First-principles data

We ran DFT-r2SCAN on Zn3Ni2Hf (#191) and found that its distance between nearest zinc atoms is 2.42 Å, its first-neighbor distance r(Ni–Zn) is 2.47 Å and its first-neighbor distance r(Hf–Ni) is 2.80 Å.

We ran r2SCAN+rVV10 on Cs2Sn2Se3 (P-1) and found that its first-neighbor distance r(Sn–Se) is 2.68 Å and its first-neighbor distance r(Cs–Se) is 3.56 Å.

When In2RuY6 (#25) is calculated with DFT-r2SCAN, the first-neighbor distance r(Y–Ru) is 2.77 Å and the first-neighbor distance r(Y–In) is 3.27 Å.

We ran DFT-r2SCAN on ScZn2Si2 (C2/m) and found that its distance between nearest silicon atoms is 2.42 Å, its first-neighbor distance r(Zn–Si) is 2.45 Å and its first-neighbor distance r(Sc–Si) is 2.81 Å.

We ran r2SCAN+rVV10 on Ba3SiO (#74) and found that its first-neighbor distance r(Ba–O) is 2.70 Å and its first-neighbor distance r(Ba–Si) is 3.26 Å.

We ran r2SCAN+U on FeSr2SbO6 (#225) and found that its first-neighbor distance r(Sb–O) is 1.97 Å, its first-neighbor distance r(Fe–O) is 2.00 Å and its first-neighbor distance r(Sr–O) is 2.81 Å.

When YLaAs2 (#123) is calculated with r2SCAN+rVV10, the first-neighbor distance r(La–As) is 3.00 Å and the first-neighbor distance r(Y–As) is 3.00 Å.

When Ni5ScSi2 (#71) is calculated with DFT-r2SCAN, the first-neighbor distance r(Ni–Si) is 2.22 Å and the first-neighbor distance r(Sc–Si) is 2.80 Å.

When AlAg2Ba6 (#69) is calculated with r2SCAN+rVV10, the first-neighbor distance r(Ba–Ag) is 3.44 Å and the first-neighbor distance r(Ba–Al) is 3.51 Å.

When Ru5Ti2SiB2 (#127) is calculated with DFT-r2SCAN, the first-neighbor distance r(Ru–B) is 2.16 Å, the first-neighbor distance r(Ru–Si) is 2.49 Å and the first-neighbor distance r(Ti–B) is 2.57 Å.

When MnCsSbS3 (#63) is calculated with r2SCAN+rVV10, the first-neighbor distance r(Mn–S) is 2.37 Å, the first-neighbor distance r(Sb–S) is 2.76 Å and the first-neighbor distance r(Cs–S) is 3.52 Å.

When KFe2S2 (I4/mmm) is calculated with DFT-r2SCAN, the first-neighbor distance r(Fe–S) is 2.37 Å and the first-neighbor distance r(K–S) is 3.31 Å.